CaF2(111) facet, reaction CaH* + F* → Ca vacancy + CaHF(g) at a top Ca atom (originally bonded to 7 F), surface area of 1.52 nm² per cell; rev-vdW-DF2//r2SCAN+rVV10 (remark: not checked against measurements); E_des of the etch product 5.70 eV
HfF4(100) facet, reaction Hf(SCH3)4* → Hf vacancy + Hf(SCH3)4(g) at a top Hf atom (originally bonded to 6 F), surface area of 1.52 nm² per cell; rev-vdW-DF2//r2SCAN+rVV10 (remark: not checked against measurements; a state may be metastable); E_des of the etch product 2.96 eV
LaCl3(10-10) facet, reaction La(HCOO)* + 2 Cl* → La vacancy + LaCl2(HCOO)(g) at a top La atom (originally bonded to 8 Cl), surface area of 1.96 nm² per cell; r2SCAN+rVV10 (remark: not checked against measurements); E_des of the etch product 5.03 eV
β-ZrF4 (-111) facet, reaction ZrI4* → Zr vacancy + ZrI4(g) at a top Zr atom (originally bonded to 6 F), surface area of 1.80 nm² per cell; ωB97M-V//r2SCAN+rVV10 (remark: not checked against measurements); E_des of the etch product 0.99 eV
β-PbF2 (111) facet, reaction PbCl2* → Pb vacancy + PbCl2(g) at a top Pb atom (originally bonded to 7 F), surface area of 1.35 nm² per cell; r2SCAN+rVV10 (remark: not checked against measurements; may include a rearrangement of the surface; the vacancy's form may be peculiar to r2SCAN+rVV10); E_des of the etch product 2.75 eV
fluorine-terminated m-ZrO2(-111) with a F surface density of 18.0 nm⁻², reaction Zr(HCOO)3* + F* → Zr vacancy + ZrF(HCOO)3(g) at a top Zr atom (originally bonded to 6 F; already out on the surface, 6.4 Å from its lattice site), with surface reconstruction, 1.33 nm² surface cell; RPBE//r2SCAN+rVV10 (remark: not checked against measurements; includes a rearrangement of the surface; the surface has many rebuilt forms, and lower ones may exist; the surface is metastable, as it has a lower form); E_des of the etch product 0.00 eV
MnCl2(10-14) facet, reaction Mn(Me2amd)* + Cl* → Mn vacancy + MnCl(Me2amd)(g) (Me2amd = N,N'-dimethylacetamidinate) at a top Mn atom (originally bonded to 5 Cl), surface area of 1.58 nm² per cell; RPBE//r2SCAN+rVV10 (remark: not checked against measurements); E_des of the etch product 0.62 eV
YF3(010) with one added YF3 unit, reaction Y(acac)* + 2 F* → YF2(acac)(g) at the added Y atom (originally bonded to 6 F), surface area of 1.66 nm² per cell; rev-vdW-DF2//r2SCAN+rVV10 (remark: not checked against measurements); E_des of the etch product 2.58 eV
bare Cu2O(111) surface, reaction CuCl(NH3)* + H* (on O) → Cu vacancy holding 1 H + CuCl(NH3)(g) at a top Cu atom (originally bonded to 1 O), surface area of 1.24 nm² per cell; rev-vdW-DF2//r2SCAN+rVV10 (remark: not checked against measurements; a state may be metastable; its electronic state is in doubt); E_des of the etch product 2.06 eV
β-ZrF4(100) plus one ZrF4 formula unit, reaction ZrI4* → ZrI4(g) at the added Zr atom (originally bonded to 6 F), surface area of 1.54 nm² per cell; rev-vdW-DF2//r2SCAN+rVV10 (remark: not checked against measurements); E_des of the etch product 0.68 eV
bare bixbyite-type Y2O3(111), reaction YCl3(THF)2* + 3 H* (on O) → Y vacancy holding 3 H + YCl3(THF)2(g) at a top Y atom (originally bonded to 5 O), surface area of 1.94 nm² per cell; ωB97M-V//r2SCAN+rVV10 (remark: not checked against measurements; a state may be metastable); E_des of the etch product 6.45 eV
Cl-terminated m-HfO2(-111) (9.2 Cl nm⁻²), reaction Hf(CNCH3)* + 4 Cl* → Hf vacancy + HfCl4(CNCH3)(g) at a top Hf atom (originally bonded to 4 O and 3 Cl), surface area of 1.31 nm² per cell; r2SCAN+rVV10 (remark: not checked against measurements; includes the strain of a crowded layer; may include a rearrangement of the surface); E_des of the etch product 2.12 eV
fluorinated rutile SnO2(110), with 9.3 F per nm², reaction Sn(OCH3)3* + F* → Sn vacancy + SnF(OCH3)3(g) at a top Sn atom (originally bonded to 5 O and 1 F), 1.29 nm² cell; rev-vdW-DF2//r2SCAN+rVV10 (remark: not checked against measurements; a state may be metastable; sensitive to the slab's thickness; the last uptake includes an O atom's return to its site); E_des of the etch product 2.90 eV
NiCl2(10-14) with one added NiCl2 unit, reaction Ni(NMe3)* + 2 Cl* → NiCl2(NMe3)(g) at the added Ni atom (originally bonded to 4 Cl), surface area of 1.44 nm² per cell; r2SCAN+rVV10 (remark: not checked against measurements); E_des of the etch product 2.07 eV
LiF(100) facet, reaction Li(CH3COO)* → Li vacancy + Li(CH3COO)(g) at a top Li atom (originally bonded to 5 F), surface area of 1.18 nm² per cell; r2SCAN+rVV10 (remark: not checked against measurements); E_des of the etch product 3.21 eV
CuCl(110), reaction Cu(SMe2)* + Cl* → Cu vacancy + CuCl(SMe2)(g) at a top Cu atom (originally bonded to 3 Cl), 1.60 nm² cell; ωB97M-V//r2SCAN+rVV10 (remark: not checked against measurements; the whole slab distorted, so it may not be the real surface); E_des of the etch product 1.96 eV